Simulation summary

When tetragonal NbVFe2Sb2 in #115 is calculated with LDA, the ΔH_mix relative to NbFeSb (F-43m) and VFeSb (F-43m) is 15.11 meV atom⁻¹.
We ran LDA on cubic NbV3Fe4Sb4 in #215 (remark: doubtful: it includes the strain energy of another functional's geometry) and found that its ΔH_mix relative to NbFeSb (F-43m) and VFeSb (F-43m) is 11.48 meV atom⁻¹.